With r²SCAN+rVV10, we obtain for the band of the symmetric C-H stretch of CH3 bonded to Si (3 modes per cell) at the reacting site before the step O-SiMe3* + ZrCl4 → O-ZrCl3* + SiMe3Cl (earlier: SiMe3(NMe2) binds at O-H and loses NMe2 as HNMe2) on Q³ α-cristobalite SiO₂(101) surface (4.9 SiOH nm⁻²) (supercell cross-section 1.6 nm²) (remark: such values missed their lab check in r2SCAN+rVV10) a harmonic wavenumber (intensity-weighted mean) of 3008 cm-1, an anharmonic wavenumber (Morse estimate) of 2882 cm-1 and a harmonic wavenumber with D in place of H of 2162 cm-1.

Calculations on a technetium substitutional on gallium in indium gallium zinc oxide in #10 (Ga and Zn ordered in rows, charge 0, spin 2, about Cs symmetry, nucleus: Zn with 4 O at 1.97 to 2.03 Å, 3.14 Å from the atom with the most spin, mean of 2 alike) with HSE06 yield a quadrupole coupling eQVzz/h of ⁶⁷Zn of 9.76 MHz, a field-gradient asymmetry η of 0.75, a net spin on the atom (in its Voronoi cell) of 0.004 electrons, a net s spin on the atom (in its PAW sphere) of 0.002 electrons and a net d spin on the atom (in its PAW sphere) of 0.001 electrons.

With PBEsol on HSE06 geometries, we obtain for a Mg–Fe defect pair (Mg_Ga–Fe_Ga) in wurtzite gallium nitride in No. 186 (charge 0, spin 2, about Cs symmetry, nucleus: N with 1 Fe at 1.93 Å and 3 Ga at 1.96 to 1.98 Å, 1.93 Å from the atom with the most spin) an isotropic ¹⁴N hyperfine coupling a of 4.78 MHz, an axial ¹⁴N hyperfine coupling b (A∥ = a + 2b) of 1.20 MHz and a net spin on the atom (in its Voronoi cell) of 0.156 electrons.

Calculations on a vacancy–S defect pair (Va_O–S_O) in zincite (zinc oxide) (spin state with total moment 0 μB for defect charge +2 and 1 μB for defect charge +1, metastable form of the defect at charge +1) with HISS + one-dimensional multiphonon theory with HSE06 coupling (remark: one charge is never the lowest (negative U); such values missed their lab check badly, and real capture can be far faster) yield a direct multiphonon capture cross-section at 300 K (hole capture at charge +1) of 3.3e-23 cm².

Calculations on an O atom (bonded to 2 In and 2 Ga; 3.49 Å from the defect) at an O vacancy holding one H (charge -1; as H on metal; the missing O was bonded to 2 In, 1 Ga and 1 Zn; nearest metals In at 1.8 Å, In at 2.2 Å, Ga at 2.4 Å, Zn at 2.8 Å and Zn at 3.4 Å) in In-Ga-Zn oxide (amorphous, 2:1:3 metal atomic ratio) with r2SCAN (remark: not checked against measurements; a learned potential made the glass; it may ionize in a larger cell; metals trap two of the electrons, and in HSE06 such forms are almost never as stable as charge +1; includes a lasting rearrangement of the glass; without the cell's charged background, about 0.2 eV higher per unit of positive charge; with the core hole its sign may differ) yield an initial-state O 1s binding-energy shift (relative to its element's mean in the defect-free film) of -0.26 eV and an initial-state O 1s binding-energy shift (relative to the same atom without the defect) of -0.04 eV.

Calculations on a Cl atom (bonded to W, and to Ti of the surface; Cl-W 2.41 Å, Cl-surface Ti 2.43 Å; one of 2 alike) of intact adsorbed WOCl4 on pristine TiN(100) (adsorption density 0.86 nm⁻²) with r²SCAN ΔSCF on r²SCAN+rVV10 geometries (remark: not checked against measurements) yield a core-level Cl 2p3/2 binding-energy shift (relative to Cl bonded to W in gaseous WOCl4, after adding the adsorbate-free surface's work function) of -3.97 eV, an initial-state part of the Cl 2p3/2 shift (relative to Cl bonded to W in gaseous WOCl4, after adding the adsorbate-free surface's work function) of -1.86 eV and a final-state (screening) part of the Cl 2p3/2 shift (relative to Cl bonded to W in gaseous WOCl4, after adding the adsorbate-free surface's work function) of -2.11 eV.

Calculations on Al on La's site next to N on O's site in hexagonal La2O3 in P-3m1 (charge +2, spin 1/2, on the O site with 4 La at a mean 2.39 Å, about C1 symmetry, nucleus: O with 1 N at 1.37 Å and 5 La at 2.70 to 3.11 Å, 1.37 Å from the atom with the most spin) with DD-PBE0 on HSE06 geometries yield an isotropic ¹⁷O hyperfine coupling a of -24.3 MHz, an axial ¹⁷O hyperfine coupling b (A∥ = a + 2b) of -43.9 MHz, a quadrupole coupling eQVzz/h of ¹⁷O of -11.0 MHz and a net spin on the atom (in its Voronoi cell) of 0.251 electrons.

With r²SCAN ΔSCF on r²SCAN+rVV10 geometries, we obtain for an F atom (bonded to Mo, and to Hf of the surface; one of 2 alike) of intact adsorbed MoF6 on bare monoclinic-phase HfO₂ (001) substrate (adsorption density 0.95 nm⁻²) (remark: its lab check passed, but had no case like this; the surface is metastable, as it has a lower form; partly dissociated, with a bond stretched by over 18%; at best metastable, as a reacted form is lower; a bond of the surface opens) a core-level F 1s binding energy (from the vacuum level of the adsorbate-free surface, calibrated to one measured line) of 690.93 eV.

Calculations on a H–N defect pair (Hᵢ–N_P) in zinc-blende gallium phosphide in No. 216 (charge 0, spin 1/2, about C3v symmetry, nucleus: P with 4 Ga at 2.35 to 2.36 Å, 5.81 Å from the atom with the most spin, mean of 3 alike) with PBEsol on HSE06 geometries (remark: the isotropic part lacks core polarization; in a test radical the isotropic part was over 25% off the all-electron value) yield an isotropic ³¹P hyperfine coupling a of 64.4 MHz and an axial ³¹P hyperfine coupling b (A∥ = a + 2b) of 6.13 MHz.

Calculations on the aqueous species VO(NH₂OH)(H₂O)₄²⁺ (octahedral, doublet, ligand bound by 1 O on N, protonated at amine N; ligand, in any protonation state: hydroxylamine) with ωB97M-V/SMD//B3LYP-D4 with 12 explicit outer waters yield a total intrinsic atomic orbital charge on the outer waters of 0.58 e.

Calculations on gaseous PO(OH) (name: hydroxooxophosphorus) with binary-encounter-Bethe (BEB) theory on G0W0 levels//ωB97X-D3(BJ) (remark: not checked against measurements) yield a total electron-impact ionization cross section at 12 eV of 0.0530 Å², a total electron-impact ionization cross section at 15 eV of 0.504 Å², a total electron-impact ionization cross section at 20 eV of 1.77 Å², a total electron-impact ionization cross section at 30 eV of 3.78 Å², a total electron-impact ionization cross section at 50 eV of 5.66 Å² and a total electron-impact ionization cross section at 70 eV of 6.25 Å².

With rev-vdW-DF2, we obtain for the reaction Ni(tmeda)Cl2* → NiCl2* + tmeda* on Al/Ni-terminated NiAl(110) precovered with 11.0 H per nm² (1.64 nm² cell, tmeda: tetramethylethylenediamine) (remark: this method missed its lab check on clean surfaces' barriers; any barrier to entering the layer is left out; only an estimate, as no saddle converged) an energy of the transition state relative to the gas-phase reactant of -1.15 eV.